Q: What does r2SCAN give for rhombohedral Ca$_{3}$LaO$_{6}$Rh in No. 167?
A: The linear pressure coefficient of E$_{g}$ is 11.1 meV/GPa, the computed volumetric deformation potential of the energy gap is -1.29 eV, the computed volume deformation potential of the minimum direct band gap is -1.37 eV and the incompressibility K is 117 GPa.

Q: What does r2SCAN+rVV10 give for trigonal Cl$_{2}$DyErGe in No. 156?
A: The CBM effective mass is 0.28 m_0.